Simulation summary

r²SCAN+U predicts that the thallium iron tin oxide TlFe2SnO6 [#1] has an electron occupation of the 6s subshell per thallium atom of 0.8, an EF-referenced center of mass of the occupied Tl 6s partial DOS of -7.03 eV, an electron occupation of the 6p subshell per thallium atom of 0.7, an EF-referenced center of mass of the occupied Tl 6p partial DOS of -4.92 eV, an electron occupation of the 3d subshell per iron atom of 5.9 and an EF-referenced center of mass of the occupied Fe 3d partial DOS of -5.14 eV.